Calculated properties

- R3̄m Bi (0001) on Fddd Ag₂SO₄ (001): r²SCAN+rVV10 (remark: this method failed a lab check: work of separation) separation work 0.57 J m⁻²
- I4̄2d ZnGeP₂ (101) on I4̄2d CuInS₂ (101), fit 2: r²SCAN+rVV10 separation work 1.13 J m⁻², closest atomic contact across the interface 2.19 angstrom, interface dipole Δ -0.16 eV